Calculated properties

Crystal  Symmetry  System  Functional  Remark  IP [eV]
BiInSb2Se6  Cm  ultrathin sheet, layer count 1  HSE06+D3  doubtful  5.78
ordered In0.5Al0.5Cl3  C2  ultrathin sheet, layer count 1  HISS  -  9.51
BaSF  C2/m  (100)-oriented surface, 5.9 Å thick  DFT-HSE06  -  4.00
SnWMoS6  Cm  ultrathin sheet, 2-layer stack  HISS+SOC  -  6.16
CsK2Br3  Immm  (010) surface, 10.3 Å film  DFT-r2SCAN  -  6.07
SnTeS4  C2/m  ultrathin sheet, 2-layer stack  r²SCAN+D3(BJ)  -  6.04
TlGaSe2  I4/mcm  (100) surface, 4.0 Å film  DFT-HSE06  -  6.08
Y2S2Se  Immm  (100)-oriented surface, 12.0 Å thick  DFT-r2SCAN  -  4.96
SrZnO2  R-3m  (11-20)-oriented surface, 5.7 Å thick  DFT (LDA)  -  4.70
In2Ga2BAs5  R3m  (11-20)-oriented surface, 4.0 Å thick  DFT-PBEsol  -  5.30
YSc2InN4  Imma  (110)-oriented surface, 9.2 Å thick  DFT-PBEsol  -  3.81
Ag2ZnSiO4  I-4  (100)-oriented surface, 7.4 Å thick  DFT-r2SCAN  -  6.54
Rb2PdBr4Cl2  I4/mmm  (101)-oriented surface, 5.9 Å thick  TASK  -  6.55
CdAlAsSe  R3m  (11-20)-oriented surface, 8.2 Å thick  LAK  -  5.85
NaNiO2  Pmmn  (010) surface, 9.0 Å film  DFT-HSE06  -  5.16
ordered SnS0.2Se0.8  I4/mmm  (110)-oriented surface, 11.8 Å thick  DFT-r2SCAN  -  4.30
Rb2AgNbS4  Fddd  (010)-oriented surface, 10.1 Å thick  DFT-r2SCAN  -  5.04
SrNi2ZnF8  Cmmm  (010) surface, 10.5 Å film  DFT-HSE06  -  8.13
PbCO2Cl  C2/m  (110)-oriented surface, 8.3 Å thick  HSE12s  -  7.72
2H delafossite AgAlO2  -  (10-10)-oriented surface, 7.5 Å thick  SG4  -  5.01
CdCN2  R-3m  (11-20) surface, 5.3 Å film  DFT (LDA)  -  5.34
Ba2SiO4  P2_1/m  (010)-oriented surface, 11.4 Å thick  DFT-PBEsol  -  5.33
Sr2GeAsSb  P-1  (100)-oriented surface, 13.5 Å thick  DFT-PBEsol  -  3.58
K2TlPO4  Imm2  (100)-oriented surface, 14.2 Å thick  SCAN+rVV10  -  5.25
GaAlSb2  Pca21  (110) surface, 10.6 Å film  MVS  -  4.66
K2NaScF6  I4/m  (100) surface, 11.9 Å film  r²SCAN+D3(BJ)  -  7.14
LaIrO4  P2_1/c  (001)-oriented surface, 3.7 Å thick  DFT-r2SCAN  -  4.81
Ca2PtO4  Pbam  (100)-oriented surface, 5.7 Å thick  r²SCAN+rVV10  -  4.11
Ag3MnF7  -  film, in (010) orientation,, thickness ≈ 11 Å, indices referred to the ordered cell, Na substituted for the outermost Ag  DFT-HSE06  -  6.54
BaCF  C2/m  (010)-oriented surface, 6.5 Å thick  DFT-HSE06  -  4.71
Li2CaI4  C2/m  (110)-oriented surface, 13.0 Å thick  HISS+SOC  -  7.30
Cs2ScCoBr6  P-3m1  (10-10) surface, 13.1 Å film  DFT-HSE06  -  4.17